## LaCo4Ge6 (lanthanum cobalt germanide) (space group I-42m, #121)
r2SCAN results
g(EF): 0.44 per eV per atom

## intermetallic Ta2Cr3Ga (space group R-3m, #166)
r2SCAN results
g(EF): 0.61 per eV per atom